DFT results

monoclinic ZrO2 (P21/c), Cl on O's site next to Ga on Zr's site, charge -1, spin 1/2, on the O site with 3 Zr at a mean 2.09 Å, about C1 symmetry, nucleus: Zr with 7 O at 2.03 to 2.32 Å, 3.97 Å from the atom with the most spin by PBEsol on HSE06 geometries (remark: hardly checked against measurements for such a metal; this charge is never the stable one; much of the isotropic part may be the PAW potential's error; the isotropic part is numerically unsure by about 3 MHz; the orbital term is left out, and may be large; the isotropic part lacks core polarization) -> isotropic ⁹¹Zr hyperfine coupling a 6.00 MHz
HfZrO4 (Pc), La on Hf's site next to a vacancy of O, polar orthorhombic phase, Hf and Zr in alternate (001) planes, charge -2, spin 1/2, on the O site with 2 Hf and 1 Zr at a mean 2.11 Å, about C1 symmetry, nucleus: Zr with 6 O at 2.05 to 2.38 Å, 5.06 Å from the atom with the most spin by r2SCAN on HSE06 geometries (remark: hardly checked against measurements for such a metal; much of the isotropic part may be the PAW potential's error; the isotropic part is numerically unsure by about 3 MHz; the orbital term is left out, and may be large; the isotropic part lacks core polarization; in a test radical the isotropic part was over 25% off the all-electron value) -> isotropic ⁹¹Zr hyperfine coupling a 20.6 MHz